formula & space group & system & functional & remark & result \\
\hline
S absorbed interstitially just under the (111) surface of Pd & - & S in its lowest-energy position at depths up to 2.15 Å, 1.7 atoms nm⁻² & rev-vdW-DF2 & this method missed its lab check on pure metals; a host atom moved far off its site & absorption energy (S referenced to gas-phase H2S − H2, negative = exothermic) -0.64 eV; ΔE relative to on-surface S 1.28 eV \\
isolated Al adatom on Cu(111) under 1.5% biaxial compressive strain & - & - & r2SCAN+rVV10 & - & d_min(adatom–Cu) at the saddle point of the lowest-energy hopping path 2.35 Å; transition-state height above the clean surface's topmost atom, for the lowest-barrier hop 1.89 Å; q_Bader at the saddle point of the easiest hop 0.87 e; abs(μ_spin) on the adatom (Hirshfeld, easiest-hop saddle) 0.00 μ_B \\
amorphous Ga2O3 & - & O atom (neighbours Ga at 1.80 Å (which has 4 O), Ga at 1.84 Å (4 O), Ga at 2.10 Å (5 O); 2.5 Å from the defect) at an O vacancy (charge 0; the missing O was bonded to 4 Ga; nearest metals Ga at 1.2 Å, Ga at 1.7 Å, Ga at 2.2 Å, Ga at 2.5 Å and Ga at 3.5 Å) & r2SCAN with half a core hole & such values missed their lab check; a learned potential made the glass & O K-edge absorption onset shift relative to the same atom without the defect 0.03 eV; O K-edge NEXAFS centroid shift referenced to the same atom without the defect -0.30 eV \\
amorphous mixed oxide of indium, gallium and zinc in the atomic proportions 2:3:1 & - & O atom (bonded to 1 In and 2 Ga; 3.61 Å from the defect) at interstitial H (charge -1; as a hydroxyl; nearest metals Ga at 2.4 Å, Zn at 2.6 Å, In at 2.8 Å, Ga at 3.0 Å and Ga at 3.1 Å) & HSE06 on r2SCAN geometries & such values missed their lab check; a learned potential made the glass; metals trap two of the electrons, and in HSE06 such forms are almost never as stable as charge +1; includes a lasting rearrangement of the glass & ¹⁷O quadrupolar coupling constant C_Q 4.62 MHz \\
bare RuAl(110) & - & ordered monolayer of the phosphonic acid C12H27O3P (R-PO(OH)2 → RPO3H* + ½ H2, R = dodecyl), 3.19 molecules per nm², 2 per cell & rev-vdW-DF2 & this kind of calculation missed its lab check; r2SCAN+rVV10's magnetism here may be an artefact; such changes were mostly too negative & ΔWF upon coating -1.40 eV \\
reaction Co(CH2CHCH2)(CO)3* → Co(CH2CHCH2)(CO)2* + CO* on Co/Si-terminated CoSi(100) precovered with 5.1 CH3 per nm² & - & cell cross-section 1.56 nm^2 & harmonic transition-state theory on rev-vdW-DF2 & this method missed its lab check on clean surfaces' barriers; may be too fast, as any rise to the separated fragments isn't counted & log10 of the rate constant of the forward reaction in s⁻¹ at 200 °C 8.2; log10 of the rate constant of the forward reaction in s⁻¹ at 300 °C 9.1; log10 of the rate constant of the forward reaction in s⁻¹ at 400 °C 9.8; log10(sr) at 300 °C, with sr the reactive sticking coefficient without blocking by the layer -0.3 \\
Al3Os2 & I4/mmm, No. 139 & freestanding 0.44-nm-thick (110)-oriented thin film, 2-atomic-layer film with current flowing along [1-10] at 300 K & RPBE on rescaled r2SCAN geometries & not checked against measurements & width-normalized ballistic conductance 2.21 G₀/nm; area-normalized ballistic conductance 0.386 ×10¹⁵ S/m²; bulk-normalized ballistic conductance per area 0.692; (σ/τ)/(σ/τ)_bulk at equal constant τ 0.272 \\
β-silicon nitride & - & B(Si)-Si(N) associate, N site, CN = 3 (Si), d_avg = 1.73 Å, M = 0 μB (q = 0), 1 μB (q = -1) & HISS & the same atoms are lower as another defect; one charge is never the lowest (negative U) & mass-weighted lattice relaxation ΔQ between the 0 and -1 charge states 3.05 amu^½ Å; max. atomic displacement, 0/-1 0.45 Å \\
near-interface V_O, SiO2 on Si-strained Si0.75Ge0.25(110) & - & in a-SiO2, 2.4 Å from interface 1, site bonded to 2 Si, EF at the Si0.75Ge0.25 VBM, referenced to molecular O2 & DFT (r2SCAN) & one site in one model; not checked against measurements & defect formation energy E_f for q = +1 8.46 eV; defect formation energy E_f for q = 0 5.65 eV \\
a single Au adatom on monolayer WS2 under 3% of biaxial tension & - & - & transition-state theory on rev-vdW-DF2 & the same calculation in r2SCAN+rVV10 missed its lab check on barriers; the prefactor is assumed, and may be tenfold off; only a scale, as the barrier is under 3 kT & adatom hop rate per path along the easy diffusion direction at 25 °C 5.3e+11 s⁻¹; adatom hop rate per path along the easy diffusion direction at 100 °C 1.1e+12 s⁻¹; adatom hop rate per path along the easy diffusion direction at 250 °C 2.7e+12 s⁻¹; adatom hop rate per path along the easy diffusion direction at 400 °C 4.7e+12 s⁻¹ \\
hydroxylated wurtzite ZnO(0001), with 5.6 bridging OH per nm² & - & ordered monolayer of the aminosilane C8H21NSi (O-H* + R-SiMe2(NMe2) → O-SiMe2R* + HNMe2, R = butyl), surface density 2.77 molecules per nm², 1 in each cell & BEEF-vdW on rev-vdW-DF2 geometries & not checked against measurements; the polar slab has an unscreened field & reaction energy per molecule relative to the uncoated surface and gas-phase molecules (negative = favorable) -1.04 eV \\
titanium monosilicide & Pnma, No. 62 & I(i), a further low-energy defect structure, host Si dislodged to an off-lattice position by I taking its site, 7 Ti and 4 Si around the I atom, which lies 0.10 Å from the closest ideal Si site & DFT (r2SCAN) & - & smallest ħω of the three localized I modes in a rigid host lattice 19 meV; intermediate ħω of the three localized I modes in a rigid host lattice 20 meV; energy of the highest of the three local vibrational modes of I in a frozen host lattice 22 meV \\